Calculated properties

* a-InGaZnO4 (cooling rate 270 K/ps), H atom (neighbours Ga at 1.57 Å (which has 3 O), In at 2.35 Å (5 O); nearest O at 2.48 and 2.73 Å) at an O vacancy holding two H (charge +2; as one H on metal and a hydroxyl; the missing O was bonded to 2 In and 1 Ga; nearest metals Ga at 1.8 Å, In at 2.4 Å, Zn at 2.9 Å, In at 3.0 Å and In at 3.7 Å): r2SCAN (remark: such values missed their lab check, which had only other elements; a learned potential made the glass) ²H quadrupole coupling constant C_Q 0.086 MHz, electric-field-gradient (EFG) asymmetry η 0.02